Q: What does DFT-r2SCAN give for an O atom (bonded to 1 In, 1 Ga and 2 Zn; to 1 In, 1 Ga and 1 Zn without the defect; 3.06 Å from the defect) at an O vacancy holding one H (charge -1; as H on metal; the missing O was bonded to 1 In and 2 Ga; nearest metals Ga at 1.5 Å, Ga at 1.7 Å, In at 2.7 Å, Zn at 3.1 Å and In at 3.5 Å) in amorphous In-Ga-Zn oxide (In:Ga:Zn = 1:3:2) (remark: such values missed their lab check; a learned potential made the glass; metals trap two of the electrons, and in HSE06 such forms are almost never as stable as charge +1)?
A: The ¹⁷O quadrupole coupling C_Q (eQV_zz/h) is -2.80 MHz and the quadrupolar asymmetry parameter ηQ is 0.44.

Q: What does LAK on r²SCAN geometries give for an O atom (bonded to 1 In and 2 Ga; 3.36 Å from the defect) at interstitial H (charge -1; as H on metal; nearest metals Zn at 1.6 Å, In at 1.9 Å, Ga at 2.8 Å, In at 2.9 Å and In at 2.9 Å) in a-In–Ga–Zn–O with cation ratio In:Ga:Zn = 1:2:1 (remark: such values missed their lab check; a learned potential made the glass; usually not the lowest form at this charge)?
A: The ¹⁷O quadrupole coupling C_Q (eQV_zz/h) is 4.96 MHz.

Q: What does LAK on r²SCAN geometries give for an O atom (bonded to 1 In, 1 Ga and 2 Zn; 2.56 Å from the defect) at an O vacancy (charge 0; the missing O was bonded to 3 In and 1 Zn; nearest metals In at 1.9 Å, In at 2.0 Å, In at 2.4 Å, Zn at 2.7 Å and Ga at 3.6 Å) in a-In–Ga–Zn–O with cation ratio In:Ga:Zn = 4:1:1 (remark: such values missed their lab check; a learned potential made the glass; it may ionize in a larger cell)?
A: The ¹⁷O quadrupole coupling C_Q (eQV_zz/h) is -2.99 MHz.

Task: estimate the LAK on r²SCAN geometries result for an O atom (bonded to 3 In and 1 Zn; 2.63 Å from the defect) at interstitial H (charge -1; as H on metal; nearest metals In at 1.8 Å, Zn at 2.2 Å, Zn at 2.5 Å, Zn at 3.2 Å and In at 3.3 Å) in a-In–Ga–Zn–O with cation ratio In:Ga:Zn = 5:1:6 (remark: such values missed their lab check; a learned potential made the glass; usually not the lowest form at this charge).
Answer: ¹⁷O quadrupole coupling C_Q (eQV_zz/h) -2.42 MHz

Task: estimate the DFT-r2SCAN result for an O atom (bonded to 4 In at 2.12 to 2.25 Å) in amorphous In2O3 (defect-free, quenched sample 1) (remark: such values missed their lab check; a learned potential made the glass).
Answer: ¹⁷O quadrupole coupling C_Q (eQV_zz/h) -2.46 MHz and quadrupolar asymmetry parameter ηQ 0.21

Q: What does LAK on r²SCAN geometries give for an O atom (bonded to 3 In; to 3 In and 1 Zn without the defect; 3.64 Å from the defect) at an O vacancy (charge +2; the missing O was bonded to 2 In and 1 Zn; nearest metals In at 2.0 Å, In at 2.1 Å, Zn at 2.8 Å, Zn at 3.5 Å and Ga at 3.6 Å) in amorphous form of InGaZnO4 (remark: such values missed their lab check; a learned potential made the glass; includes a lasting rearrangement of the glass)?
A: The ¹⁷O quadrupole coupling C_Q (eQV_zz/h) is 1.98 MHz.

Task: estimate the DFT-r2SCAN result for an O atom (bonded to 4 Ga; 3.22 Å from the defect) at interstitial H (charge +1; as a hydroxyl; nearest metals Ga at 2.3 Å, Ga at 2.4 Å, Ga at 2.4 Å, Ga at 2.8 Å and Ga at 3.0 Å) in amorphous Ga2O3 (remark: such values missed their lab check; a learned potential made the glass).
Answer: ¹⁷O quadrupole coupling C_Q (eQV_zz/h) -1.89 MHz and quadrupolar asymmetry parameter ηQ 0.80

Q: What does LAK on r²SCAN geometries give for an O atom (bonded to 4 In at 2.14 to 2.35 Å) in amorphous indium gallium oxide with an atomic In:Ga ratio of 3:1 (defect-free, quenched sample 4) (remark: such values missed their lab check; a learned potential made the glass)?
A: The ¹⁷O quadrupole coupling C_Q (eQV_zz/h) is 2.68 MHz.

Task: estimate the LAK on r²SCAN geometries result for an O atom (bonded to 1 In, 1 Ga and 1 Zn; 2.87 Å from the defect) at an O vacancy holding two H (charge +2; as one H on metal and a hydroxyl; the missing O was bonded to 1 In, 1 Ga and 2 Zn; nearest metals Ga at 1.8 Å, Zn at 2.1 Å, In at 2.5 Å, Zn at 2.9 Å and Zn at 3.5 Å) in a-In–Ga–Zn–O with cation ratio In:Ga:Zn = 4:2:3 (remark: such values missed their lab check; a learned potential made the glass).
Answer: ¹⁷O quadrupole coupling C_Q (eQV_zz/h) 5.28 MHz

Task: estimate the LAK on r²SCAN geometries result for an O atom (bonded to 2 In and 2 Zn; 3.49 Å from the defect) at interstitial H (charge -1; as H on metal; nearest metals Zn at 1.7 Å, Zn at 1.8 Å, Ga at 2.2 Å, Zn at 2.9 Å and Zn at 3.1 Å) in a-In–Ga–Zn–O with cation ratio In:Ga:Zn = 1:1:2 (remark: such values missed their lab check; a learned potential made the glass; usually not the lowest form at this charge; includes a lasting rearrangement of the glass; the sign means little, as η is near 1).
Answer: ¹⁷O quadrupole coupling C_Q (eQV_zz/h) 2.66 MHz

Q: What does DFT-r2SCAN give for an O atom (bonded to 1 Ga and 3 Zn at 1.86 to 2.15 Å) in a-In–Ga–Zn–O with cation ratio In:Ga:Zn = 2:1:2 (defect-free, quenched sample 4) (remark: such values missed their lab check; a learned potential made the glass)?
A: The ¹⁷O quadrupole coupling C_Q (eQV_zz/h) is 3.02 MHz and the quadrupolar asymmetry parameter ηQ is 0.41.

Q: What does DFT-r2SCAN give for an O atom (bonded to 2 In and 2 Zn at 1.95 to 2.27 Å) in amorphous indium zinc oxide with an atomic In:Zn ratio of 1:3 (defect-free, quenched sample 1) (remark: such values missed their lab check; a learned potential made the glass)?
A: The ¹⁷O quadrupole coupling C_Q (eQV_zz/h) is -2.53 MHz and the quadrupolar asymmetry parameter ηQ is 0.70.